According to LAK + Boltzmann transport with a constant mean free path, Ca₅Pb₃ [P6₃/mcm, #193] (r2SCAN-optimized geometry) (remark: not checked against measurements) has a three-axis average of the transverse orbital MR at a field-mean free path product of 100 T nm of 2.9 %, a three-axis average of the transverse orbital MR at a field-mean free path product of 1000 T nm of 60 %, a longitudinal orbital MR (three-axis average, field × mean free path = 100 T nm) of 1.1 % and a longitudinal orbital MR (three-axis average, field × mean free path = 1000 T nm) of 15 %. According to DD-RSH-CAM, a W atom occupying a Hf lattice site in HZO [Cmmm, #65] has a zero-phonon line for hole capture in charge state +1 of 3.60 eV, a structural relaxation energy after a defect of charge +1 captures a hole of 1.25 eV, a mean phonon energy E_ph for capture of a hole by the +1 charge state of 82 meV, a lower bound on the Huang–Rhys factor S for hole capture in charge state +1 of 15.2, a classical barrier height E_b for nonradiative h⁺ capture at q = +1 of 1.10 eV and a PL peak position for radiative hole capture by the +1 charge state of 2.35 eV. At the r2SCAN on r2SCAN+rVV10 geometries level, an O atom (in HO2; bonded to H and O, and to Ru of the surface) of reacted O2 (turned into HO2 (with H from the slab, on Ru)) on Ru(0001) with 1 ML of H in fcc sites (adsorption density 0.99 nm⁻²) (remark: other products may be lower) shows a ground-state Bader charge of O of -0.70 e, a Bader atomic charge q(O) in the core-hole final state, hole charge counted of -0.59 e and a Bader electron gain ΔN of the adsorbate in response to core ionization (overestimates the transferred charge) of 0.79. At the RPBE on rescaled r2SCAN geometries level, F trapped at a vacancy of Al in CoAl [Pm-3m] (F next to 4 Al and 1 Co, one Co atom moved from its own site to a site of Al) (remark: not checked against measurements; run without spin, though r2SCAN would give the crystal moments; run without spin, though it lies lower with spin) shows an interstitial F–vacancy binding energy without zero-point correction (positive = attractive) of 2.44 eV and a zero-point-corrected vacancy binding energy E_bind of interstitial F (ZPE from r2SCAN, positive when binding is favorable) of 2.48 eV. At the r2SCAN+rVV10 level, aniline adsorbed on amorphous WO3 with 4.1 OH per nm² (a model of tungsten's native oxide) (1.46 nm² cell) (remark: not checked against measurements; one patch of a glass that a learned potential made) shows an energy change on adsorption of the intact molecule (negative if bound) of -1.09 eV. At the r2SCAN+rVV10 level, the band of the bend of CH bonded to two C (mixed with the bend of CH bonded to two C and Cu; the 6th highest in wavenumber of 8 such; one mode per cell) at the reacting site after the step aniline → NHPh* + H* (aniline dissociates at a bond to H) on Cu(111) with no preadsorbed species (0.9 nm² surface cell) (remark: not checked against measurements; the product may have lower forms) shows an infrared intensity I_⊥ (per cell, field perpendicular to the surface plane) of 0.3 km/mol. According to LAK on r2SCAN geometries, a Ga atom (bonded to 4 O; 3.51 Å from the defect) at interstitial H (charge -1; as H on metal; nearest metals Zn at 1.7 Å, In at 2.1 Å, Zn at 2.9 Å, In at 2.9 Å and Ga at 3.3 Å) in underdense amorphous InGaZnO₄ of density 4.75 g/cm³ (remark: such values missed their lab check; a learned potential made the glass; usually not the lowest form at this charge) has a C_Q (e²qQ/h) of ⁷¹Ga of 18.4 MHz. According to HSE06, a near-interface Sb_Si defect on a Si DB site (three N neighbors) in the SiO₂/Si₃N₄ stack (6.8 angstroms inside the Si₃N₄ (amorphous) from interface 1) (remark: one site in one model; shallow levels aren't counted; the defect moves or rebonds away from this site) has a preferred charge state for a Fermi level at the valence band top of amorphous Si₃N₄ of 1 e and an equilibrium defect charge in the n-type limit, E_F = E_C of amorphous Si₃N₄ of -2 e. According to ωB97M-V/C-PCM//B3LYP-D4, the aqueous cleavage of the Si-O bond of Si(CH3)3-OSi(OH)3 (a cluster model of a silylated oxide or low-k film) by acid hydrolysis with H3O⁺ (microsolvated by 3 additional H2O, c(etchant) = 1 mol/L, direct path without an adduct) (remark: this method missed its lab check; probably too high, as the hydronium must stay beside the bond) has a G(reactant complex) − G(separated reactants) at 25 °C of 32.5 kJ mol⁻¹, a Gibbs energy of the transition state relative to the separated reactants (Si-O forms, Si-O breaks and H transfer, 25 °C) of 93.0 kJ/mol and a ΔG_PC relative to isolated reactants (T = 25 °C) of 47.7 kJ mol⁻¹. At the LDA on r2SCAN+rVV10 geometries level, a slab model of the tetragonal ZrO₂ (100) surface (P42/nmc, free-standing, 8 cation layers) (top and bottom surfaces each with 1 NH₃ added per 37 Å², Miller indices of the 3.6 × 3.6 × 5.2 Å cell) (remark: not checked against measurements; it may have no barrier to the lower form; rough, as the bare film leaves this phase; only metastable) shows an adsorption energy per NH₃ relative to the bare film (negative if favorable) of -0.900 eV. At the HISS level, the Cu-for-In substitution in the near-interface region of an a-Al₂O₃/bixbyite In₂O₃(001) stack (in the bixbyite In₂O₃ region, d = 3.7 Å from interface 1) (remark: one site in one model; the same calculation in HSE06 missed its lab check) shows an ε(0/-1) relative to the valence band maximum of bixbyite In₂O₃ of 1.48 eV. According to DD-PBE0, Cl on O's site in amorphous In-Ga-Zn oxide (In:Ga:Zn = 1:3:6) (at an O site originally bonded to Ga at 1.83 Å, Zn at 1.94 Å, Zn at 1.94 Å, Zn at 2.40 Å, Fermi level at the conduction band minimum, against ½Cl2 and ½O2) (remark: a learned potential made the glass; not checked against measurements; one site in one model; includes a lasting rearrangement of the glass) has a formation energy at charge -1 of 3.35 eV. According to ωB97X-D3(BJ), the gas-phase reaction between SiH(CH₃)₃ and atomic H yielding Si(CH₃)₃ and H₂ by abstraction has a Δ‡S at 298 K and 1 bar (doublet PES, referenced to separated reactants) of -84.3 J/(mol K) and a ΔZPE‡ (doublet, relative to separated reactants) of -4.1 kJ mol⁻¹. According to r²SCAN, ferroelectric orthorhombic (Pca2_1) Hf₀.₅Zr₀.₅O₂ with 1.56% uncompensated oxygen vacancies (per O site) ((001) growth plane, 0% biaxial strain, disorder represented by a single quasi-random Hf₁₆Zr₁₆O₆₃ supercell) (remark: not checked against measurements) has an a-axis lattice constant of 5.264 angstrom, a cell parameter b of 5.052 angstrom and a cell parameter c of 5.070 angstrom. According to PBEsol+SOC + Landauer transport, Cu at the Σ5 (210)[001] symmetric tilt grain boundary in fcc Ir (substituting for Ir, 3.03 solute atoms per nm²) (remark: the same calculation in r2SCAN missed its lab check on pure metals' clean boundaries; may not be converged) has a ΔRA relative to the clean boundary of 0.264 fΩ m², a specific resistance (resistance × area) of 0.761 fΩ m², an average probability of electron reflection of 59.8 % and a G/A (Landauer) of 0.7863 ×10¹⁵ S/m². According to r2SCAN-D4//ωB97X-D3(BJ), gaseous MoCl(OMe)⁻ (sextet, anion of: chloro(methoxo)molybdenum) has an electronic energy difference E(quartet) − E(sextet) of 0.68 eV. According to HSE06 ΔSCF on r2SCAN+rVV10 geometries, a Sn atom (in C9H27N3Sn; bonded to 3 N and C, and to O of the surface) of reacted Sn(iPr)(NMe2)3 (turned into C9H27N3Sn (with H2 from the slab, on O)) on α-cristobalite SiO₂(101) slab with single (Q3) silanols at a coverage of 4.9 nm⁻² (adsorption density 0.61 nm⁻²) (remark: its lab check passed, but had no case like this; its calibration, in a metal, may not carry over; other products may be lower) has an E_B(Sn 3d5/2) (adsorbate-free surface E_vac = 0, calibrated to one experimental line) of 492.77 eV. At the PBEsol + Boltzmann transport with a constant mean free path level, CaPd₅ [P6/mmm, #191] (r2SCAN-optimized geometry) (remark: the same calculation in r2SCAN missed its lab check; the mean Hall coefficient's sign depends on the scattering that is assumed) shows an ordinary R_H (B ∥ a, B → 0, 295 K) of -0.042 ×10⁻¹⁰ m³/C, a low-field ordinary Hall coefficient R_H at 295 K for B ∥ c of 0.927 ×10⁻¹⁰ m³/C and a 295 K ordinary Hall coeff. (low field, avg. over directions, − for electrons, + for holes) of 0.281 ×10⁻¹⁰ m³/C. At the ωB97M-V//ωB97X-D3(BJ) level, gaseous 4-CF3C6H4NH2 (name: 4-(trifluoromethyl)aniline) shows an energy change on structural relaxation of the cation after vertical ionization of -0.33 eV. At the PBEsol level, wurtzite GaN with Ca on 16.7% of the cation sites and Ta on 8.33% of the cation sites (stress-free, one quasi-random Ga36Ca8Ta4N48 cell, uniform polarization reversal through the layered hexagonal structure) (remark: the same calculation in r2SCAN+rVV10 missed its lab check; real films switch at far lower fields) shows an E_c,int from the path's maximum slope, forward direction of 31.0 MV/cm and an E_c,int from the path's maximum slope, backward direction of 28.5 MV/cm. According to ωB97M-V//PBE0-D3(BJ), the gas-phase reaction AlH3 → AlH + H2 (remark: this method missed its lab check) has an enthalpy of reaction at 298 K of 120.3 kJ mol⁻¹. At the ωB97M-V//r2SCAN+rVV10 level, trisilylamine adsorbed on Si(111), with one H on each top Si atom (coverage 0.87 per nm², intact) (remark: not checked against measurements) shows an E_slab+ads − E_slab − E_ads,free of -0.45 eV. According to r2SCAN+rVV10, Sn-substituted Pca2₁ Hf₀.₅Zr₀.₅O₂, 6.25% of cation sites (unstressed, disorder represented by a single Hf₁₅Zr₁₅Sn₂O₆₄ quasirandom cell) (remark: not checked against measurements) has an a-axis lattice constant of 5.255 angstrom, a cell parameter b of 5.036 angstrom and a cell parameter c of 5.064 angstrom. At the ωB97M-V//r2SCAN+rVV10 level, the reaction N-H* + Hf(MeCp)2Me(OMe) → N-Hf(MeCp)2(OMe)* + CH4 (Hf(MeCp)2Me(OMe) = methoxo(methyl)bis(methylcyclopentadienyl)hafnium) on amorphous Si₃N₄ with surface densities of 4.3 NH₂ and 4.3 NH per nm² (surface cell area 1.16 nm²) (remark: not checked against measurements; its edge-sharing tetrahedra may be unusually reactive; one patch of a glass that a learned potential made; the slab has a lower form) shows a reaction energy to the adsorbed products, relative to the separated reactants of -2.29 eV, an energy of the separated products relative to the separated reactants of -2.10 eV and an energy of desorption of the volatile product of 0.19 eV. According to LAK on r2SCAN geometries, an In atom (bonded to 5 O; to 6 O without the defect; 2.84 Å from the defect) at interstitial H (charge -1; as a hydroxyl; nearest metals Zn at 2.5 Å, Ga at 2.5 Å, Zn at 2.5 Å, In at 2.6 Å and In at 2.8 Å) in amorphous In-Ga-Zn oxide (In:Ga:Zn = 3:1:1) (remark: such values missed their lab check, which had only other elements; a learned potential made the glass; it may ionize in a larger cell; metals trap two of the electrons, and in HSE06 such forms are almost never as stable as charge +1; includes a lasting rearrangement of the glass) has a ¹¹⁵In nuclear quadrupole coupling constant (C_Q) of 207 MHz. According to harmonic transition-state theory on r2SCAN+rVV10//rev-vdW-DF2, the reaction CH3CH2CH2CH* → CH3CH2CH2C* + H* on Al-terminated Al3Ti(110) (remark: the same calculation in rev-vdW-DF2 missed its lab check on barriers) has a decadic logarithm of the forward rate coefficient in s⁻¹ at 200 °C of 8.5, a decadic logarithm of the forward rate coefficient in s⁻¹ at 300 °C of 9.3, a decadic logarithm of the forward rate coefficient in s⁻¹ at 400 °C of 9.9 and a log10 of the reverse reaction rate per site in s⁻¹ at unit coverages and 300 °C of 10.6. At the transition-state theory on HSE06-D3(BJ)//r2SCAN+rVV10 level, the reaction O-H* + RuCpEt(CO)2 → O-Ru(C5H5)(CO)2* + C2H6 (RuCpEt(CO)2 = dicarbonyl(cyclopentadienyl)(ethyl)ruthenium) on a-HfO₂ (6.7 OH/nm²) (1.19 nm² supercell, gas pressure 10 Pa) (remark: r2SCAN+rVV10 missed its lab check on sticking probabilities; one patch of a glass that a learned potential made; with estimated vibrations) shows a base-10 logarithm of the per-site net rate in s⁻¹ at 150 °C, assuming no competing reactions of -9.0, a base-10 logarithm of the per-site net rate in s⁻¹ at 250 °C, assuming no competing reactions of -7.5, a base-10 logarithm of the per-site net rate in s⁻¹ at 350 °C, assuming no competing reactions of -6.6 and a base-10 logarithm of the per-site net rate in s⁻¹ at 450 °C, assuming no competing reactions of -5.9. According to ωB97M-V/SMD//B3LYP-D4, TS2 (aqueous Si–O cleavage by OH⁻, SiF₃-OSiF₃ cluster model of SiO₂) (3 further explicit waters, etchant at 1 mol/L, associative path; at this point: Si-O breaks) has a bond order (Wiberg) of the Si–O linkage to the departing fragment of 0.10, an IAO charge on the central Si atom of 2.09 e and an intrinsic atomic orbital (IAO) charge of the departing oxygen of -1.06 e. At the HISS level, an O dangling bond (backed by one Si) near the interface of SiO2 on Si(111) (a-SiO₂, 4.2 Å from interface 1, E_F at Si VBM, chemical potential from the H₂ molecule) (remark: one site in one model; the defect moves or rebonds away from this site; not checked against measurements) shows a formation energy relative to the H-passivated site (q = +1) of 0.11 eV. According to PBEsol + Landauer transport, the HCP Ti (0001)/BCC Mo (110) heterostructure (the lowest in energy of 3 small samples, listed from the bottom up, matched at 14:15 surface cells, strained by up to 0.7%, close-packed rows parallel, with about 25% of the atoms exchanged at random between the two interfacial planes) (remark: the same calculation in r2SCAN missed its lab check on sharp joins of pure metals; the mixing is imposed, and needn't be stable; may not be converged; its magnetic state is unsure) has a specific resistance (resistance × area) of 2.10 fΩ m², an average reflection probability R for electrons incident from the lower Ti side of 56.6 %, an average electron reflection coefficient, incident from the top Mo of 74.0 % and a G/A (Landauer) of 0.3111 ×10¹⁵ S/m². According to r2SCAN ΔSCF on HSE06 geometries, an O atom (bonded to 1 Si at 1.69 Å, 1 Zr at 2.17 Å and 1 Hf at 2.24 Å; 3.7 Å from the defect's centre; 1.2 Å into the orthorhombic Hf0.5Zr0.5O2 from the interface) at an O vacancy (charge +2; 2.1 Å into the amorphous SiO2 from the interface) in a stack of orthorhombic Hf₀.₅Zr₀.₅O₂(100) slab supported on non-crystalline SiO₂ (remark: atoms' shifts narrowly missed their lab check; one small model of the interface; the alloy is an ordered stand-in; includes a wider rearrangement of the stack) has a core-level O 1s binding-energy shift (relative to the mean line inside the orthorhombic Hf0.5Zr0.5O2 without the defect) of 1.21 eV. According to r²SCAN, a La atom occupying a Ga lattice site in GaAl₇N₈ [Cm, #8] (atomically ordered alloy) has a minimum La–N interatomic distance in charge state +1 of 2.25 angstrom, an off-center displacement of La (charge state +1) of 0.18 angstrom, a minimum La–N interatomic distance in charge state 0 of 2.26 angstrom and an off-center displacement of La (charge state 0) of 0.02 angstrom.